| Compound | Space group | System | Method | Result |
|---|---|---|---|---|
| WMoO6 | P4cc | at a pressure of 2.5 GPa | PBEsol | a 5.148 Å; c-axis lattice parameter 7.858 Å; D_calc 5.992 g/cc; ⟨dNN⟩ 1.816 Å; shortest Mo nearest-neighbour distance 1.719 Å; longest Mo bond length in the first coordination shell 1.888 Å |
| SnPb5C4Ge2 | P3m1 | - | PBEsol | a 3.650 Å; c-axis lattice parameter 22.21 Å; D_calc 8.733 g/cc; ⟨dNN⟩ 2.402 Å; shortest Ge nearest-neighbour distance 2.799 Å; longest Ge bond length in the first coordination shell 3.141 Å |
| GdHf2SiC | Cmcm | - | PBE+U | a 3.677 Å; lattice constant b 13.04 Å; c-axis lattice parameter 8.168 Å |
| SrFe2ZrO6 | P4/mmm | at 16 GPa | PBEsol | a 3.616 Å; c-axis lattice parameter 7.278 Å; D_calc 6.745 g/cc; ⟨dNN⟩ 1.950 Å; shortest Zr nearest-neighbour distance 2.373 Å; longest Zr bond length in the first coordination shell 2.557 Å |